At the HSE06 on r2SCAN geometries level, an In atom (neighbours O at 2.09, 2.10, 2.15, 2.18 and 2.22 Å; nearest metal Zn at 3.21 Å; 3.49 Å from the defect) at an O vacancy with one H 4.1 Å away (charge 0; as H on metal; the missing O was bonded to 2 In and 1 Zn; the metals nearest to the vacant site are In at 1.8 Å, In at 1.9 Å, Zn at 2.2 Å, Zn at 2.5 Å and In at 3.5 Å) in low-density amorphous structure of InGaZnO4 at 5.24 grams per cubic centimetre (remark: not checked against measurements; a learned potential made the glass; this method's Ga and In couplings were 30 to 70% too small in two measured radicals; the isotropic part lacks core polarization; this form is never the stable one in HSE06) shows a ¹¹⁵In Fermi contact hyperfine coupling of 53.3 MHz, a ¹¹⁵In HFCC (smallest-magnitude principal component) of 52.4 MHz, a principal hyperfine parameter A_ii of ¹¹⁵In (second largest in magnitude) of 53.0 MHz and a principal value of A(¹¹⁵In) with the largest magnitude of 54.6 MHz.